Simulation summary

With DFT-r2SCAN, we obtain for AlGa3P2As2 [Cm] (at 1 GPa) a computed electronic band gap of 1.63 eV. With DFT-HSE06, we obtain for trigonal FeBaSO$_6$ [P312] a computed electronic band gap of 3.04 eV.